Simulation summary

pre-reactive complex for the oxidative addition reaction Pt(CH3)2 + NH3 → PtH(CH3)2(NH2) in the gas phase, singlet; PBE0-D3(BJ)//ωB97X-D3(BJ) (remark: not checked against measurements); enthalpy relative to the separated reactants at 298 K -91.8 kJ/mol
reactant complex of the gas-phase protolysis Pt(acac)2 + N2H4 → Pt(NH2NH)(acac) + Hacac, singlet; Hacac: acetylacetone (enol), acac: acetylacetonate; ωB97M-V//ωB97X-D3(BJ) (remark: not checked against measurements); enthalpy relative to the separated reactants at 298 K -26.6 kJ/mol
reactant complex of the gas-phase reaction HfCpCl3 + Si(O)(OSiH3)2 → Hf(OSiCl(OSiH3)2)CpCl2, singlet; second reactant: a molecular model of a silanone, which is an Si=O; surface modeled: silica; PBE0-D3(BJ)//ωB97X-D3(BJ) (remark: not checked against measurements); enthalpy relative to the separated reactants at 298 K -97.0 kJ/mol
the reactant complex of the gas-phase addition WOCl4 + NH3 → W(NH2)(OH)Cl4, singlet; r2SCAN-D4//ωB97X-D3(BJ) (remark: not checked against measurements); enthalpy relative to the separated reactants at 298 K -66.8 kJ/mol
the reactant complex of the gas-phase addition MoO2I2 + NH3 → MoO(NH2)(OH)I2, singlet; r2SCAN-D4//ωB97X-D3(BJ) (remark: not checked against measurements); enthalpy relative to the separated reactants at 298 K -55.3 kJ/mol
product complex of the gas-phase ligand exchange InCp + Al(CH3)3 → In(CH3) + Al(CH3)2Cp, singlet; PBE0-D3(BJ)//ωB97X-D3(BJ) (remark: not checked against measurements); enthalpy relative to the separated reactants at 298 K 47.0 kJ/mol
product complex of the gas-phase reaction Si(CH3)3(NHSi(CH3)3) + Si(O)(OSiH3)3 → Si(CH2)(CH3)2(NHSi(CH3)3) + Si(OH)(OSiH3)3, doublet; second reactant: a molecular model of a non-bridging oxygen, which is an Si-O radical; surface modeled: silica; PW6B95-D3(BJ)//ωB97X-D3(BJ) (remark: not checked against measurements); enthalpy relative to the separated reactants at 298 K -125.6 kJ/mol
reactant complex of the gas-phase oxidative addition CuCp + NH3 → CuH(NH2)Cp, singlet; PBE0-D3(BJ)//ωB97X-D3(BJ) (remark: not checked against measurements); enthalpy relative to the separated reactants at 298 K -135.1 kJ/mol
post-reactive complex for SiF4 + AlH3 → SiHF3 + AlH2F (ligand exchange, gas phase), singlet; r2SCAN-D4//ωB97X-D3(BJ) (remark: not checked against measurements); enthalpy relative to the separated reactants at 298 K -85.3 kJ/mol
entrance-channel complex of the gas-phase Ir(CH2CHCH2)(CO)3 + HCOOH → Ir(HCOO)(CO)3 + CH3CHCH2 protolysis, singlet; r2SCAN-D4//ωB97X-D3(BJ) (remark: not checked against measurements); enthalpy relative to the separated reactants at 298 K -23.7 kJ/mol
entrance-channel complex of the gas-phase MoO2Br2 + HCOOH → MoO2(HCOO)Br + HBr protolysis, singlet; r2SCAN-D4//ωB97X-D3(BJ) (remark: not checked against measurements); enthalpy relative to the separated reactants at 298 K -47.0 kJ/mol
initial complex formed by GaF3 and SiH4 en route to Ga(SiH3)F2 and HF via gas-phase silylation, singlet; r2SCAN-D4//ωB97X-D3(BJ) (remark: not checked against measurements); enthalpy relative to the separated reactants at 298 K -36.8 kJ/mol
entrance-channel complex of the gas-phase CuI + CH3OH → Cu(CH3O) + HI protolysis, singlet; PBE0-D3(BJ)//ωB97X-D3(BJ) (remark: not checked against measurements); enthalpy relative to the separated reactants at 298 K -103.6 kJ/mol
reactant complex of the gas-phase ligand exchange Ir(EtCp)(cod) + Al(CH3)3 → Ir(CH3)(cod) + Al(EtCp)(CH3)2, singlet; cod: 1,5-cyclooctadiene; PW6B95-D3(BJ)//ωB97X-D3(BJ) (remark: not checked against measurements); enthalpy relative to the separated reactants at 298 K -39.3 kJ/mol
reactant complex of the gas-phase abstraction Ir(MeCp)(cod) + CH3 → Ir(cyclo[C(CH2)CHCHCHCH])(cod) + CH4, doublet; cod: 1,5-cyclooctadiene; r2SCAN-D4//ωB97X-D3(BJ) (remark: not checked against measurements); enthalpy relative to the separated reactants at 298 K -6.1 kJ/mol
the reactant complex of the gas-phase reaction CoCp(CO) + SiF(OH)(OSiH3)2 → CoH(OSiF(OSiH3)2)Cp(CO), triplet; second reactant: a molecular model of a silanol beside a fluoride; surface modeled: silica; PW6B95-D3(BJ)//ωB97X-D3(BJ) (remark: not checked against measurements); enthalpy relative to the separated reactants at 298 K -46.8 kJ/mol
initial complex formed by AlCl3 and Si2H6 en route to Al(SiH3)Cl2 and SiH3Cl via gas-phase silylation, singlet; PBE0-D3(BJ)//ωB97X-D3(BJ) (remark: not checked against measurements); enthalpy relative to the separated reactants at 298 K -35.8 kJ/mol
reactant complex of the gas-phase ligand exchange Pt(acac)2 + Zn(C2H5)2 → Pt(C2H5)(acac) + Zn(C2H5)(acac), singlet; acac: acetylacetonate; r2SCAN-D4//ωB97X-D3(BJ) (remark: not checked against measurements); enthalpy relative to the separated reactants at 298 K -54.2 kJ/mol
reactant complex of the gas-phase reaction Ru(C2H5)Cp(CO) + Si(OH)(OSiH3)3 → RuH(OSi(OSiH3)3)(C2H5)Cp(CO), singlet; second reactant: a molecular model of a lone silanol; surface modeled: silica; PW6B95-D3(BJ)//ωB97X-D3(BJ) (remark: not checked against measurements); enthalpy relative to the separated reactants at 298 K -47.8 kJ/mol
reactant complex of the gas-phase reaction Ru(C2H5)Cp(CO)2 + cyclo[OSiH2OSiH2OSiH2OSiH2] → Ru(OSiH2OSiH2OSiH2OSiH2CH2CH3)Cp(CO)2, singlet; second reactant: a molecular model of a siloxane ring of four Si; surface modeled: silica; r2SCAN-D4//ωB97X-D3(BJ) (remark: not checked against measurements); enthalpy relative to the separated reactants at 298 K -25.2 kJ/mol
post-reactive complex for SiBr4 + AlCl3 → SiBr3Cl + AlBrCl2 (ligand exchange, gas phase), singlet; PW6B95-D3(BJ)//ωB97X-D3(BJ) (remark: not checked against measurements); enthalpy relative to the separated reactants at 298 K -40.3 kJ/mol
gas-phase MoO2Cl2 + SiCl3 abstraction product complex before separation into MoO2Cl and SiCl4, doublet; PBE0-D3(BJ)//ωB97X-D3(BJ) (remark: not checked against measurements); enthalpy relative to the separated reactants at 298 K -63.8 kJ/mol
intermediate in the gas-phase exchange of ligands between MoO2Cl2 and BH3 to give MoH(O)2Cl and BH2Cl, singlet, whose only reacting bonds are the old Mo-Cl and the new Mo-H, off the path; r2SCAN-D4//ωB97X-D3(BJ) (remark: not checked against measurements); enthalpy relative to the separated reactants at 298 K -76.6 kJ/mol
the reactant complex of the gas-phase reaction WCl5 + SiF(OSiH3)3 → WCl4F + SiCl(OSiH3)3, doublet; second reactant: a molecular model of a fluoride; surface modeled: silica; PW6B95-D3(BJ)//ωB97X-D3(BJ) (remark: not checked against measurements; strong spin-orbit coupling is left out); enthalpy relative to the separated reactants at 298 K -47.8 kJ/mol